DFT results

| Compound | Space group | experimental value | Method | Band gap E$_g$ including spin-orbit coupling (r2SCAN) [eV] |
|---|---|---|---|---|
| PbZn2F6 | P-31m | - | r²SCAN+SOC | 4.26 |
| CsCaInBr$_6$ | P312 | - | r²SCAN+SOC | 3.32 |
| Rb$_3$Ag$_3$MgCl$_8$ | R$\bar{3}$m | - | r²SCAN+SOC | 3.32 |
| ordered Cs$_{0.5}$Na$_{0.5}$BeF$_3$ | C2/c | - | r²SCAN+SOC | 7.74 |
| C$_{10}$H$_{10}$ClCrNO$_3$ | P$\bar{1}$ | - | r²SCAN+SOC | 2.47 |
| LiPTeO5 | P-1 | - | r²SCAN+SOC | 4.27 |
| SnI$_2$ | P6$_3$mc | SnI2 (C2/m): band gap 2.4 eV | r²SCAN+SOC | 1.82 |
| BaBiO$_2$F | P2$_1$/m | - | r²SCAN+SOC | 3.19 |
| Sb$_2$CNH$_3$F$_{14}$ | P2$_1$/m | - | r²SCAN+SOC | 5.72 |
| C$_{20}$H$_{15}$BrO$_3$S | P2$_1$ | - | r²SCAN+SOC | 3.08 |
| BaMg2F6 | P4/mmm | - | r²SCAN+SOC | 8.05 |
| C$_{17}$H$_{13}$NO$_3$ | P$\bar{1}$ | - | r²SCAN+SOC | 1.89 |
| (HBr)(Br$_2$) | P$\bar{1}$ | - | r²SCAN+SOC | 1.71 |
| NaTlCeF6 | P-31c | - | r²SCAN+SOC | 1.99 |
| K4AsBr | I41/amd | - | r²SCAN+SOC | 0.46 |
| K$_2$NbO$_2$F$_3$ | Pnma | - | r²SCAN+SOC | 3.67 |
| ordered Mg$_{0.75}$Zn$_{0.25}$O | P$\bar{4}$3m | - | r²SCAN+SOC | 3.37 |
| Ag$_2$C$_2$O$_5$ | P1 | - | r²SCAN+SOC | 2.20 |
| Rb2SrZn2O4 | C2/m | - | r²SCAN+SOC | 2.29 |
| C$_{16}$H$_{16}$ClNO$_4$ | Cc | - | r²SCAN+SOC | 3.20 |
| BaWO$_4$ | P2$_1$/m | - | r²SCAN+SOC | 2.83 |
| NaGa(NH$_2$)$_4$ | P2$_1$/c | - | r²SCAN+SOC | 3.50 |
| LiAgCaBr$_4$ | Imma | - | r²SCAN+SOC | 3.46 |
| H$_2$S·2HF | P1 | - | r²SCAN+SOC | 5.52 |